DFT results

## HF adsorbed on Mo(110), with half a layer of O in threefold hollows (2×1), coverage 0.89 per nm², intact
RPBE results
remark: not checked against measurements; at best metastable, as a reacted form is lower in r2SCAN+rVV10
adsorption energy (negative if bound): -0.16 eV

## gaseous CHF2CHF, name: 1,2,2-trifluoroethyl radical
CCSD(T)//ωB97X-D3(BJ) results
adiabatic ionization energy: 9.26 eV

## ScAl7N8 (Cm, no. 8), Sn dopant on an Al site, an ordered alloy, on the 2a site with 4 N neighbours at a mean 1.91 Å
r2SCAN results
Bader charge of the Sn atom (defect charge +1): 2.03 e
Bader charge of the Sn atom (defect charge 0): 1.51 e
Bader charge of the Sn atom (defect charge -1): 1.08 e
Bader charge of the Sn atom (defect charge -2): 0.58 e

## methyl-functionalized amorphous SiO2 (model of SiOCH) with 2.8 Si-CH3/nm² and 1.4 OH/nm², reaction [C4H12NSi]* + Ru(tmm)(CO)3 → [C4H12NSi]Ru(tmm)(CO)2* + CO (Ru(tmm)(CO)3 = tricarbonyl(trimethylenemethane)ruthenium) at a full inhibitor layer of bis(dimethylamino)dimethylsilane (bound by SiMe2(NMe2)2 + H* → SiC4H12N* + C2H7N; 0.7 per nm²), 1.45 nm² cell, gas at 10 Pa
transition-state theory on rev-vdW-DF2//r²SCAN+rVV10 results
remark: not checked against measurements; an unconfirmed saddle; one patch of a glass that a learned potential made; the slab may have a lower form; with estimated vibrations
Arrhenius activation energy of the reaction from the adsorbed state (250 °C): 1.94 eV
log10 of the rate constant of the reaction from the adsorbed state in s⁻¹ (250 °C): -5.6
log10 of the reverse rate constant in s⁻¹ (250 °C): 5.3
log10 of the reaction probability per collision (250 °C): -19.1

## Be (P63/mmc, no. 194), (10-11) coherent twin boundary
LDA on r²SCAN geometries results
remark: not checked against measurements
fault energy: 475 mJ/m²

## (2×1)-reconstructed Si0.5Ge0.5(100) surface with each dimer atom terminated by one hydrogen atom, etch step (*Si)SiF3 + HF(g) → *SiH + SiF4(g) (HF breaking the last Si-Si back bond; once the site has reacted with 2 HF), at the Si that starts bonded to F at 1.58, F at 1.59, F at 1.59 and Si at 2.33 Å, whose 2.33 Å bond breaks, 1.22 nm² cell
r²SCAN+rVV10 results
remark: this method missed its lab check on barriers; may include the relief of strain in an etched pit; one random arrangement of the alloy
reverse barrier (from the adsorbed products): 2.87 eV

## Si-terminated IrSi(011) slab (axes b < a < c) carrying adsorbed Ir(CH2CHCH)
RPBE//rev-vdW-DF2 results
remark: the same calculation in rev-vdW-DF2 missed its lab check
formation energy (against Ir(s), CH4(g) and H2(g)): 4.19 eV

## NbRh (Pmma, no. 51), r2SCAN structure, axes b < c < a
LAK + Boltzmann transport with a constant mean free path results
remark: the same calculation in r2SCAN missed its lab check
ordinary weak-field Hall coefficient at 295 K (negative if electron-like) (field along a): 0.048 ×10⁻¹⁰ m³/C
ordinary weak-field Hall coefficient at 295 K (negative if electron-like) (field along b): 1.94 ×10⁻¹⁰ m³/C
ordinary weak-field Hall coefficient at 295 K (negative if electron-like) (field along c): 1.19 ×10⁻¹⁰ m³/C
ordinary weak-field Hall coefficient at 295 K (negative if electron-like) (averaged over directions): 1.06 ×10⁻¹⁰ m³/C

## elementary step AlH(CH3)2F* + TiF3* → Ti(CH3)F3* + AlH(CH3)F* on Al-terminated Al3Ti(110)
rev-vdW-DF2 results
Al-C distance in the transition state (breaking bond): 2.12 Å
C-Ti distance in the transition state (forming bond): 2.98 Å
magnitude of the transition state's imaginary frequency (rigid slab): 56 cm-1
net Bader charge on the adsorbate in the transition state: -2.68 e
zero-point correction to the forward barrier: -0.05 eV

## the gas-phase dissociative ionization e⁻ + CuF(OH) → CuF⁺ + OH + 2 e⁻
PBE0-D3(BJ)//ωB97X-D3(BJ) results
remark: not checked against measurements
thermochemical threshold energy at 0 K: 13.19 eV

## an O vacancy holding one H in amorphous In-Ga-Zn oxide (In:Ga:Zn = 2:1:2), charge -1, with H bonded to Zn at 1.57 Å, Zn at 1.74 Å, and 2.23 Å from the nearest O
r2SCAN results
remark: a learned potential made the glass; this method's wavenumbers just missed their lab check
highest harmonic wavenumber of H: 1865 cm-1
Bader charge of H: -0.45 e

## Hf0.5Zr0.5O2:Ti (Pca2₁, Ti on 25% of cation sites), stress-free, one quasi-random Hf12Zr12Ti8O64 cell
PBEsol results
remark: not checked against measurements
lattice constant a: 5.206 Å
lattice constant b: 4.951 Å
lattice constant c: 4.995 Å

## interstitial hydrogen in amorphous indium gallium oxide (In:Ga = 2:1), mean over sites
HISS results
remark: a learned potential made the glass; not checked against measurements
lowest single-hop barrier (charge +1, the proton moves to another O): 0.82 eV

## rutile TiO2 with 1 Be for Ti and 2 interstitial H in 8 formula units, lowest arrangement found, stress-free, space group P1, the ideal rutile cell's axes a ≤ b
PBEsol on r²SCAN+rVV10 geometries results
remark: not checked against measurements; the rutile cell is partly reconstructed
mean Born effective charge of Ti along a: 5.58 e
mean Born effective charge of Ti along b: 5.68 e
mean Born effective charge of Ti along c: 6.38 e
mean Born effective charge of Be along a: 2.47 e
mean Born effective charge of Be along b: 1.85 e
mean Born effective charge of Be along c: 2.26 e

## reaction of Si(OH)3(OP(O)(OH)2) with HF in water to yield H3PO4 and SiF(OH)3, undissociated molecules at 1 mol/L in pure water, no explicit solvent
PBE0-D3(BJ)/SMD//B3LYP-D4 results
remark: checked against only a few measurements; the continuum hydrates HF too weakly
Gibbs energy of reaction at 25 °C: -39.8 kJ/mol

## the gas-phase reaction Sn(hfac)2 + H2O → Sn(OH)(hfac) + Hhfac, hfac: hexafluoroacetylacetonato
transition-state theory on ωB97M-V//PBE0-D3(BJ) results
remark: not checked against measurements; the saddle lies below the separated products; the barrier from the reactants' complex may be much higher
log10 of the rate per molecule in s⁻¹ under 100 Pa of the co-reactant (200 °C): -2.2
log10 of the rate per molecule in s⁻¹ under 100 Pa of the co-reactant (300 °C): -1.5
log10 of the rate per molecule in s⁻¹ under 100 Pa of the co-reactant (400 °C): -0.9